Computed values

formula  space group  functional  result  expt.
CsS2Sb  No. 14  r2SCAN meta-GGA  high-frequency relative permittivity 5.21  -
CrVO4-type ferric phosphate  -  HSE06, on the structure from r2SCAN+U  high-frequency relative permittivity 3.73  -
barium tellurite  No. 11  HSE06 hybrid DFT  high-frequency relative permittivity 3.45; lowest zone-center optical phonon frequency 45 cm-1; highest Γ-point phonon frequency including LO–TO splitting 783 cm-1  -
GaO3Si  No. 15  r2SCANh  high-frequency relative permittivity 2.65; lowest zone-center optical phonon frequency 73 cm-1; highest Γ-point phonon frequency including LO–TO splitting 1222 cm-1  -
CaIn2O4  Fd-3m  r2SCAN meta-GGA  high-frequency relative permittivity 3.71; minimum optical vibrational frequency 94 cm-1; highest Γ-point phonon frequency including LO–TO splitting 598 cm-1; Pekar factor 1/ε_∞ − 1/ε_0 0.162  -
monoclinic dysprosia  -  r2SCAN0  high-frequency relative permittivity 3.74; lowest zone-center optical phonon frequency 72 cm-1; highest Γ-point phonon frequency including LO–TO splitting 653 cm-1  Dy2O3 (Ia-3): electronic permittivity = 3.42 (optical region, evaporated thin film)
GeSe3Si  No. 14  r2SCAN meta-GGA  high-frequency relative permittivity 8.03  -
HfOS  P213  r2SCAN meta-GGA  high-frequency relative permittivity 6.52; lowest zone-center optical phonon frequency 108 cm-1; highest Γ-point phonon frequency including LO–TO splitting 633 cm-1  -
Li2O9Ti4  No. 12  HSE06 hybrid DFT  high-frequency relative permittivity 3.76; lowest zone-center optical phonon frequency 88 cm-1; highest Γ-point phonon frequency including LO–TO splitting 1000 cm-1  -
baddeleyite (zirconium dioxide)  -  PBE0  high-frequency relative permittivity 4.50; lowest zone-center optical phonon frequency 104 cm-1; highest Γ-point phonon frequency including LO–TO splitting 818 cm-1  ZrO2 (phase not stated): electronic permittivity = 4.8 (from refractive index squared)
O12RaSr3Ti4  No. 123  r2SCANh  high-frequency relative permittivity 5.35; lowest zone-center optical phonon frequency -179 cm-1; highest Γ-point phonon frequency including LO–TO splitting 802 cm-1  -
copper germanate  No. 14  HSE06, on the structure from r2SCAN+U  high-frequency relative permittivity 4.10  CuGeO3 (Pmma): electronic permittivity = 3 (along y, axis labelled y in source)